Computed values

Pd_3/TiN(100) (clean surface) (most stable horizontal arrangement) was studied in r2SCAN+rVV10, where its min. d(Pd–Pd), intracluster equals 2.72 Å, its closest contact with a surface N atom equals 2.04 Å, its net Bader charge of the cluster equals -0.79 e, its Hirshfeld net spin population N↑ − N↓ of the cluster equals 0.0 Bohr magnetons and its cluster/support interaction energy with the isolated cluster kept at its adsorbed geometry (positive for attraction) equals 6.32 eV.
Within r2SCAN+rVV10, Pd5 cluster adsorbed on monolayer MoS2 (most stable horizontal arrangement) is found to have a min. d(Pd–Pd), intracluster of 2.85 Å, a closest contact with a surface S atom of 2.23 Å, a net Bader charge of the cluster of 0.63 e, a Hirshfeld net spin population N↑ − N↓ of the cluster of 0.0 Bohr magnetons and a cluster/support interaction energy with the isolated cluster kept at its adsorbed geometry (positive for attraction) of 7.59 eV.
Pd3 supported on H-capped Si(111), with a single H atom per top-layer Si atom (most stable isomer identified, with any surface reaction) was studied in r2SCAN+rVV10 (remark: it reacts with the surface, and a lower structure may well be missing), where its min. d(Pd–Pd), intracluster equals 2.78 Å, its closest contact with a surface H atom equals 1.85 Å, its Hirshfeld net spin population N↑ − N↓ of the cluster equals 0.0 Bohr magnetons and its cluster/support interaction energy with the isolated cluster kept at its adsorbed geometry (positive for attraction) equals 8.05 eV.
Within DFT (PBEsol), Pd_5 on tetragonal W2N (β-Mo2N type), clean (001) surface (energetically preferred 3D or upright adsorption geometry) (remark: the surface is metastable, as it has a lower form) is found to have a min. d(Pd–Pd), intracluster of 2.54 Å, a closest contact with a surface N atom of 2.06 Å, a net Bader charge of the cluster of -1.30 e, a Hirshfeld net spin population N↑ − N↓ of the cluster of 0.0 Bohr magnetons and a cluster/support interaction energy with the isolated cluster kept at its adsorbed geometry (positive for attraction) of 12.05 eV.
6-atom Pd cluster on the Cu(100) surface (most stable horizontal arrangement) was studied in r2SCAN+rVV10, where its min. d(Pd–Pd), intracluster equals 2.66 Å, its closest contact with a surface Cu atom equals 2.47 Å, its net Bader charge of the cluster equals -1.24 e, its Hirshfeld net spin population N↑ − N↓ of the cluster equals 0.0 Bohr magnetons and its cluster/support interaction energy with the isolated cluster kept at its adsorbed geometry (positive for attraction) equals 16.07 eV.
a supported Pd_2 cluster on bare θ-TaN(0001), Ta-terminated (most stable horizontal arrangement) was studied in DFT (PBEsol), where its min. d(Pd–Pd), intracluster equals 2.95 Å, its closest contact with a surface Ta atom equals 2.58 Å, its net Bader charge of the cluster equals -1.34 e, its Hirshfeld net spin population N↑ − N↓ of the cluster equals 0.0 Bohr magnetons and its cluster/support interaction energy with the isolated cluster kept at its adsorbed geometry (positive for attraction) equals 9.86 eV.
Within r2SCAN+rVV10, the clean m-HfO2(-111) surface with an adsorbed Pd_5 cluster (energetically preferred 3D or upright adsorption geometry) is found to have a min. d(Pd–Pd), intracluster of 2.52 Å, a closest contact with a surface O atom of 2.10 Å, a net Bader charge of the cluster of -0.03 e, a Hirshfeld net spin population N↑ − N↓ of the cluster of 1.9 Bohr magnetons and a cluster/support interaction energy with the isolated cluster kept at its adsorbed geometry (positive for attraction) of 5.60 eV.
5-atom Pd cluster on the Ru(0001) surface (energetically preferred 3D or upright adsorption geometry) was studied in r2SCAN+rVV10, where its min. d(Pd–Pd), intracluster equals 2.63 Å, its closest contact with a surface Ru atom equals 2.56 Å, its net Bader charge of the cluster equals -0.56 e, its Hirshfeld net spin population N↑ − N↓ of the cluster equals 0.0 Bohr magnetons and its cluster/support interaction energy with the isolated cluster kept at its adsorbed geometry (positive for attraction) equals 11.33 eV.
Within r2SCAN+rVV10, a 4-atom Pd cluster on hydroxylated α-Al2O3(0001), with 15.3 bridging OH per nm² (energetically preferred 3D or upright adsorption geometry) is found to have a min. d(Pd–Pd), intracluster of 2.51 Å, a closest contact with a surface H atom of 2.05 Å, a net Bader charge of the cluster of 0.01 e, a Hirshfeld net spin population N↑ − N↓ of the cluster of 2.0 Bohr magnetons and a cluster/support interaction energy with the isolated cluster kept at its adsorbed geometry (positive for attraction) of 2.31 eV.
Within r2SCAN+rVV10, a 6-atom Pd cluster on bare AlN(10-10) (lowest heaped or upright form) is found to have a min. d(Pd–Pd), intracluster of 2.55 Å, a closest contact with a surface N atom of 2.13 Å, a net Bader charge of the cluster of -1.05 e, a Hirshfeld net spin population N↑ − N↓ of the cluster of 0.0 Bohr magnetons and a cluster/support interaction energy with the isolated cluster kept at its adsorbed geometry (positive for attraction) of 10.66 eV.
Within r2SCAN+rVV10, a 2-atom Pd cluster on a single sheet of h-BN (energetically preferred 3D or upright adsorption geometry) is found to have a min. d(Pd–Pd), intracluster of 2.44 Å, a closest contact with a surface N atom of 2.29 Å, a net Bader charge of the cluster of 0.00 e, a Hirshfeld net spin population N↑ − N↓ of the cluster of 1.9 Bohr magnetons and a cluster/support interaction energy with the isolated cluster kept at its adsorbed geometry (positive for attraction) of 0.92 eV.